La3IrNi2Pb3 [P-62m], -0.75% biaxial strain in the (0001) plane
functional: BLYP
N(E) within ~0.2 eV of E_F: 0.514 states/eV per atom

IrBaSiO6 [P312, trigonal]
functional: hybrid DFT (HSE06)
remark: doubtful: it includes the strain energy of another functional's geometry
formation energy: -1.88 eV per atom

TiCsSe2 [C2/c, monoclinic], (100) plane strained biaxially by -3%
functional: DFT (r2SCAN)
maximum local spin moment: 0.877 Bohr magnetons
strain energy: 8.222 meV/atom
average in-plane stress (tensile positive): -1.171 GPa

MoTiS2Te2 [P-6m2, hexagonal]
functional: hybrid DFT (HSE06)
remark: doubtful: it includes the strain energy of another functional's geometry
formation energy: -0.78 eV per atom

BiInCs2Br6 [Fm-3m, cubic], (001) plane strained biaxially by +2%
functional: hybrid DFT (HSE06)
mass per unit volume: 4.060 g/cc
nearest-neighbor distance averaged over all atoms: 3.164 Å
shortest Bi–neighbor distance in the first coordination shell: 2.852 Å
distance from bismuth to the furthest atom in its first coordination sphere: 2.878 Å
lattice strain Δd/d_0 of the (001) planes: -0.457 %

CaZnSiGeN4 [I-4], +1% biaxial strain in the (001) plane
functional: PET-OMAD-S+D3(BJ) (machine-learned potential)
strain energy: 0.748 meV/atom
average in-plane stress (tensile positive): 1.036 GPa

ZnPb3S4 [P-43m, cubic], at the lattice parameters of Pb3ZnSe4
functional: hybrid DFT (HSE06)
computed lowest direct bandgap: 2.116 eV
median photon energy hν for optical transitions: 5.041 eV

Ga2Fe2Ca2C [C2/m, monoclinic]
functional: DFT (PBEsol)
computed bandgap: 0.00 eV

K2BaIrO5 [Immm], at 8 GPa
functional: DFT (r2SCAN)
unit cell dimension a: 3.781 Å
lattice parameter b: 5.742 Å
lattice parameter c: 12.12 Å
mass per unit volume: 6.157 g/cc
nearest-neighbor distance averaged over all atoms: 2.148 Å
shortest Ir–neighbor distance in the first coordination shell: 1.891 Å

Hf2TaSnS8 [P3m1]
functional: rSCAN
remark: doubtful: it includes the strain energy of another functional's geometry
formation energy: -1.31 eV per atom

TaBiO4 [P-4m2, tetragonal]
functional: DFT (PBEsol)
formation energy: -2.07 eV per atom

HfZrTi2O8 [Cm], -2.4% biaxial strain in the (001) plane
functional: DFT (PBEsol)
computed bandgap: 2.80 eV

layered perovskite Ta2SrK2O7, under uniaxial strain of -2% in the [110] direction
functional: r2SCAN+SOC
computed lowest direct bandgap: 3.036 eV

InZnGeAs3 [Cm, monoclinic], (001) plane strained biaxially by +3%
functional: DFT (r2SCAN)
unit cell dimension a: 14.00 Å
lattice parameter b: 4.224 Å
lattice parameter c: 5.704 Å
mass per unit volume: 5.213 g/cc
nearest-neighbor distance averaged over all atoms: 2.494 Å
shortest In–neighbor distance in the first coordination shell: 2.644 Å

ZnCd5STe5 [P3m1, trigonal]
functional: Stillinger-Weber (force field)
remark: without LO-TO splitting
highest Γ-point phonon frequency: 334 1/cm

Ga2InTeSe2 [P3m1, trigonal], (0001) plane strained biaxially by -2%
functional: HSE06+D3
unit cell dimension a: 3.876 Å
lattice parameter c: 25.69 Å
mass per unit volume: 5.363 g/cc
nearest-neighbor distance averaged over all atoms: 2.553 Å
shortest Se–neighbor distance in the first coordination shell: 2.493 Å
distance from selenium to the furthest atom in its first coordination sphere: 2.604 Å

Pd2CoTi2Si4 [P-3m1, trigonal]
functional: DFT (r2SCAN)
formation energy: -0.44 eV per atom

Ru5CuGa4 [P4/mmm]
functional: PET-OMat-S (machine-learned potential)
softest optical mode frequency at q = 0 (negative if unstable): 67.48 1/cm

Hg3BeS2Te2 [R3m, rhombohedral]
functional: SG4
elastic stiffness coefficient c44: 11.33 GPa
ν_H: 0.368
polycrystalline longitudinal elastic wave velocity v_l: 3.153 km/s
v_t (polycrystal): 1.439 km/s
elastic Debye temperature θ_D: 161.8 K

PbZn3SSe3 [Pmm2], +1.5% uniaxial strain along [010], other dimensions held
functional: DFT (r2SCAN)
strain energy: 1.131 meV/atom
axial stress under uniaxial loading (tensile positive): 1.009 GPa

CdSc2O4 [P-42m]
functional: DFT (r2SCAN)
formation energy: -2.79 eV per atom

CaSb4 [P21/c]
functional: HSEsol
computed bandgap: 0.86 eV

ferroelectric orthorhombic HfO2
functional: GLLB-SC
computed bandgap: 7.50 eV
measured: HfO2 (phase not stated): band gap = 5.8 eV (approximate)

Pt2Hf2S3Se5 [P3m1, trigonal], under uniaxial strain of +2% in the [1-100] direction
functional: HSE06+D3
mean atomic volume: 22.8 Å³ per atom